sinoite (N₂OSi₂), F at the O position (F_O), spin magnetic moments of 1 and 0 μB in charge states 0 and -1, respectively, metastable in charge state 0 | DFT-HSE06 (remark: one charge is never the lowest (negative U); it has rearranged away from the named sites; one vibration describes it poorly; such barriers missed their lab check, and real ones can be far lower) | height of the crossing point above the initial-state minimum in the configuration coordinate diagram, electron capture at q = 0: 0.06 eV | nonradiative electron capture barrier in the Marcus approximation, charge state 0 before capture: 0.09 eV | Marcus activation energy for hole capture by the defect in charge state -1: 0.01 eV
monoclinic indium gallium zinc oxide (InGaZnO₄) (P2/m), vacancy–Al defect pair (V_Ga–Al_Zn), cation-ordered structure, total magnetic moment 1 μB for q = -1 and 0 μB for q = -2 | DD-r2SCAN (remark: one charge is never the lowest (negative U); the same atoms are lower as another defect; from an extrapolated curve; such barriers missed their lab check, and real ones can be far lower) | classical thermal barrier for hole capture from the 1D configuration-coordinate model, starting charge state -2: 0.27 eV
zircon (O₄SiZr), P at the Si position (P_Si), spin magnetic moments of 1 and 0 μB in charge states -2 and -3, respectively, metastable in charge state -2 | DD-r2SCAN (remark: it has rearranged away from the named sites; one charge is never the lowest (negative U); such barriers missed their lab check, and real ones can be far lower) | height of the crossing point above the initial-state minimum in the configuration coordinate diagram, electron capture at q = -2: 0.01 eV | nonradiative electron capture barrier in the Marcus approximation, charge state -2 before capture: 0.02 eV
c-In₂O₃, vacancy–Ti defect pair (V_In–Ti_In), on In bonded to 6 O at 2.18 Å on average and In bonded to 6 O at 2.19 Å on average, magnetization 1 μB per cell at charge -1 and 0 μB per cell at charge -2, not the lowest-energy form at charge -1 | DFT-HSE06 (remark: one charge is never the lowest (negative U); the carrier changes its orbital on the way; such barriers missed their lab check, and real ones can be far lower) | height of the crossing point above the initial-state minimum in the configuration coordinate diagram, electron capture at q = -1: 0.00 eV | nonradiative electron capture barrier in the Marcus approximation, charge state -1 before capture: 0.00 eV
alpha-quartz GeO2 (P3121), S on O's site, net spin 1 μB at charge +1 and 0 μB at charge 0 | DFT-r2SCAN (remark: the same atoms are lower as another defect; such barriers missed their lab check, and real ones can be far lower) | height of the crossing point above the initial-state minimum in the configuration coordinate diagram, electron capture at q = +1: 1.66 eV | nonradiative electron capture barrier in the Marcus approximation, charge state +1 before capture: 1.95 eV | classical thermal barrier for hole capture from the 1D configuration-coordinate model, starting charge state 0: 0.00 eV | Marcus activation energy for hole capture by the defect in charge state 0: 0.00 eV
aluminum nitride (AlN), C at the Al position (C_Al), μ_tot(q = 0) = 1 μB, μ_tot(q = -1) = 0 μB | DD-r2SCAN (remark: such barriers missed their lab check, and real ones can be far lower) | height of the crossing point above the initial-state minimum in the configuration coordinate diagram, electron capture at q = 0: 0.02 eV | nonradiative electron capture barrier in the Marcus approximation, charge state 0 before capture: 0.01 eV | Marcus activation energy for hole capture by the defect in charge state -1: 1.15 eV
monoclinic O₂Zr, Pt at the Zr position (Pt_Zr), spin magnetic moments of 1 and 0 μB in charge states -1 and -2, respectively, metastable in charge state -2 | DFT-r2SCAN (remark: one charge is never the lowest (negative U); such barriers missed their lab check, and real ones can be far lower) | height of the crossing point above the initial-state minimum in the configuration coordinate diagram, electron capture at q = -1: 0.00 eV | nonradiative electron capture barrier in the Marcus approximation, charge state -1 before capture: 0.00 eV
aluminum arsenide (AlAs), Al-site vacancy (V_Al), μ_tot(q = 0) = 3 μB, μ_tot(q = -1) = 2 μB | DFT-r2SCAN (remark: the spin is unsure; from an extrapolated curve; such barriers missed their lab check, and real ones can be far lower) | classical thermal barrier for hole capture from the 1D configuration-coordinate model, starting charge state -1: 0.18 eV
monoclinic HfO2 (P21/c), Y on Hf's site next to a vacancy of O, on the O site with 3 Hf neighbours at a mean 2.08 Å, net spin 0 μB at charge +1 and 1 μB at charge 0, in a metastable form at charge 0 | DFT-HSE06 (remark: from an extrapolated curve; such barriers missed their lab check, and real ones can be far lower) | height of the crossing point above the initial-state minimum in the configuration coordinate diagram, electron capture at q = +1: 0.05 eV
tetragonal O₃SrTi (I4/mcm), Hg at the Ti position (Hg_Ti), μ_tot(q = +2) = 0 μB, μ_tot(q = +1) = 1 μB | HISS (remark: one charge is never the lowest (negative U); depends on the cell's size; may include a distortion of the host itself; such barriers missed their lab check, and real ones can be far lower) | height of the crossing point above the initial-state minimum in the configuration coordinate diagram, electron capture at q = +2: 0.22 eV | nonradiative electron capture barrier in the Marcus approximation, charge state +2 before capture: 0.28 eV | classical thermal barrier for hole capture from the 1D configuration-coordinate model, starting charge state +1: 0.01 eV | Marcus activation energy for hole capture by the defect in charge state +1: 0.00 eV
anatase O₂Ti, Ti-site vacancy (V_Ti), μ_tot(q = -3) = 1 μB, μ_tot(q = -4) = 0 μB | DFT-HSE06 (remark: one charge is never the lowest (negative U); such barriers missed their lab check, and real ones can be far lower) | height of the crossing point above the initial-state minimum in the configuration coordinate diagram, electron capture at q = -3: 0.12 eV
rhombohedral AlLaO₃ (R3̄c), Cr at the Al position (Cr_Al), μ_tot(q = +2) = 1 μB, μ_tot(q = +1) = 2 μB | DFT-HSE06 (remark: such barriers missed their lab check, and real ones can be far lower) | classical thermal barrier for hole capture from the 1D configuration-coordinate model, starting charge state +1: 0.05 eV | Marcus activation energy for hole capture by the defect in charge state +1: 0.05 eV
ordered Hf₀.₅Zr₀.₅O₂ (Pc), H–Ta defect pair (Hᵢ–Ta_Hf), spin magnetic moments of 1 and 0 μB in charge states -1 and -2, respectively, metastable in charge state -2 | DFT-r2SCAN (remark: such barriers missed their lab check, and real ones can be far lower) | height of the crossing point above the initial-state minimum in the configuration coordinate diagram, electron capture at q = -1: 0.19 eV
Si, Zn–Sn defect pair (Zn_Si–Sn_Si), μ_tot(q = 0) = 0 μB, μ_tot(q = -1) = 1 μB | HISS (remark: from an extrapolated curve; such barriers missed their lab check, and real ones can be far lower) | height of the crossing point above the initial-state minimum in the configuration coordinate diagram, electron capture at q = 0: 0.90 eV
gallium arsenide (GaAs), W at an interstitial site (Wᵢ), μ_tot(q = +1) = 1 μB, μ_tot(q = 0) = 0 μB | DD-r2SCAN (remark: from an extrapolated curve; such barriers missed their lab check, and real ones can be far lower) | classical thermal barrier for hole capture from the 1D configuration-coordinate model, starting charge state 0: 1.13 eV
gallium nitride (GaN), vacancy–Fe defect pair (V_N–Fe_Ga), μ_tot(q = +2) = 4 μB, μ_tot(q = +1) = 5 μB | HISS (remark: from an extrapolated curve; such barriers missed their lab check, and real ones can be far lower) | classical thermal barrier for hole capture from the 1D configuration-coordinate model, starting charge state +1: 0.01 eV
wurtzite BeO (P63mc), vacancy of O, net spin 0 μB at charge 0 and 1 μB at charge -1 | HISS (remark: one charge is never the lowest (negative U); the carrier changes its orbital on the way; from an extrapolated curve; such barriers missed their lab check, and real ones can be far lower) | height of the crossing point above the initial-state minimum in the configuration coordinate diagram, electron capture at q = 0: 0.00 eV
alpha-quartz O₂Si (P3₂21), C–As defect pair (C_O–As_Si), spin magnetic moments of 0 and 1 μB in charge states -1 and -2, respectively, metastable in charge state -1 | DFT-r2SCAN (remark: it has rearranged away from the named sites; one charge is never the lowest (negative U); the pair isn't bound at some charges; the carrier changes its orbital on the way; from an extrapolated curve; such barriers missed their lab check, and real ones can be far lower) | height of the crossing point above the initial-state minimum in the configuration coordinate diagram, electron capture at q = -1: 0.38 eV | nonradiative electron capture barrier in the Marcus approximation, charge state -1 before capture: 0.30 eV | Marcus activation energy for hole capture by the defect in charge state -2: 1.28 eV
monoclinic Ga₂O₃, Se at the O position (Se_O), O site with 3 Ga ligands, mean bond length 1.91 Å, net spin moment 1 μB when the charge is +1 and 0 μB when it is 0 | HISS (remark: one charge is never the lowest (negative U); such barriers missed their lab check, and real ones can be far lower) | height of the crossing point above the initial-state minimum in the configuration coordinate diagram, electron capture at q = +1: 1.15 eV | nonradiative electron capture barrier in the Marcus approximation, charge state +1 before capture: 1.23 eV
corundum (Al₂O₃), C at the Al position (C_Al), μ_tot(q = -2) = 1 μB, μ_tot(q = -3) = 2 μB | DFT-r2SCAN (remark: one charge is never the lowest (negative U); the spin is unsure; such barriers missed their lab check, and real ones can be far lower) | height of the crossing point above the initial-state minimum in the configuration coordinate diagram, electron capture at q = -2: 0.01 eV | nonradiative electron capture barrier in the Marcus approximation, charge state -2 before capture: 0.03 eV | Marcus activation energy for hole capture by the defect in charge state -3: 1.94 eV
zinc blende Si₀.₅Ge₀.₅, H–vacancy defect pair (Hᵢ–V_Ge), atomically ordered alloy, net magnetization 1 μB/cell (q = 0), 0 μB/cell (q = -1) | DD-r2SCAN (remark: the same atoms are lower as another defect; the spin is unsure; a lower electronic state was found; the carrier changes its orbital on the way; from an extrapolated curve; such barriers missed their lab check, and real ones can be far lower) | height of the crossing point above the initial-state minimum in the configuration coordinate diagram, electron capture at q = 0: 0.07 eV | nonradiative electron capture barrier in the Marcus approximation, charge state 0 before capture: 0.06 eV | Marcus activation energy for hole capture by the defect in charge state -1: 0.02 eV
zinc oxide (ZnO), Pb at the Zn position (Pb_Zn), μ_tot(q = +2) = 0 μB, μ_tot(q = +1) = 1 μB | DFT-r2SCAN (remark: from an extrapolated curve; such barriers missed their lab check, and real ones can be far lower) | height of the crossing point above the initial-state minimum in the configuration coordinate diagram, electron capture at q = +2: 0.08 eV
hexagonal La₂O₃ (P3̄m1), vanadium at the La position, spin magnetic moments of 3 and 4 μB in charge states -1 and -2, respectively, metastable in charge state -1 | DFT-r2SCAN (remark: it has rearranged away from the named sites; the host also self-traps holes; from an extrapolated curve; such barriers missed their lab check, and real ones can be far lower) | classical thermal barrier for hole capture from the 1D configuration-coordinate model, starting charge state -2: 2.03 eV | Marcus activation energy for hole capture by the defect in charge state -2: 2.12 eV
4H-CSi (P6₃mc), vacancy–N defect pair (V_C–N_C), hk configuration on the C sublattice, M = 0 μB (q = +1) and 1 μB (q = 0), metastable geometry in the 0 charge state | HISS (remark: from an extrapolated curve; such barriers missed their lab check, and real ones can be far lower) | height of the crossing point above the initial-state minimum in the configuration coordinate diagram, electron capture at q = +1: 0.14 eV